Simulation summary

crystal  space group  case  functional  remark  isotropic hyperfine parameter a for ¹⁷O [MHz]  oxygen-17 anisotropic hyperfine constant b, defined by A∥ = a + 2b [MHz]  CQ(¹⁷O) [MHz]  ηQ  Voronoi spin population of the atom [electrons]  spin-up minus spin-down s occupation in the atom's PAW sphere [electrons]
HfSiO4  No. 141  P dopant on a Si site (P_Si), charge -2, spin 1/2, about C1 symmetry, nucleus: O with 1 P at 1.68 Å and 2 Hf at 2.09 to 2.19 Å, 1.68 Å from the atom with the most spin  HSE06  this charge is never the stable one  -59.1  -17.6  -3.10  0.59  0.112  0.007